* InTiF6 [P-1]: r²SCAN+U shear elastic modulus 23 GPa, Young's modulus 51 GPa
* TiNbAs2 [P2_1/m]: DFT (r2SCAN) shear elastic modulus 70 GPa, Young's modulus 179 GPa
* CrRu4Ga2Al [P4/mmm]: DFT (r2SCAN) shear elastic modulus 105 GPa, Young's modulus 270 GPa
* Fe5Co3 [P4/mbm]: DFT (r2SCAN) shear elastic modulus 116 GPa, Young's modulus 294 GPa
* Bi2Sb2TeSe5 [P2_1/m]: r²SCAN+rVV10 shear elastic modulus 15 GPa, Young's modulus 37 GPa
* MgNi2O4 [I4_1/amd]: r²SCAN+U shear elastic modulus 64.4 GPa, Young's modulus 171 GPa
* BaDyFe4O7 [P1]: r²SCAN+U+rVV10 shear elastic modulus 35 GPa, Young's modulus 95 GPa
* Cu2Ni3O5 [C2/m]: r²SCAN+U shear elastic modulus 79 GPa, Young's modulus 208 GPa
* NaMgAlIrO6 [P312]: r²SCAN+rVV10 shear elastic modulus 32 GPa, Young's modulus 83 GPa
* Lu3Sc5Ni8 [Pm-3m]: DFT (r2SCAN) shear elastic modulus 49 GPa, Young's modulus 128 GPa
* Tl2Cd3Te4 [Pm], no spin: r²SCAN+rVV10 shear elastic modulus 10.9 GPa, Young's modulus 29.6 GPa
* FeRh7Bi16 [P1]: r²SCAN+rVV10 shear elastic modulus 43 GPa, Young's modulus 111 GPa
* CrTaN2 [R-3m]: DFT (r2SCAN) shear elastic modulus 126 GPa, Young's modulus 332 GPa
* CuVO3 [R3c]: r²SCAN+U shear elastic modulus 36 GPa, Young's modulus 100 GPa
* full-Heusler Sr2AuBi: r²SCAN+rVV10 shear elastic modulus 24 GPa, Young's modulus 59 GPa
* MgBe7S8 [C2]: DFT (r2SCAN) shear elastic modulus 57 GPa, Young's modulus 142 GPa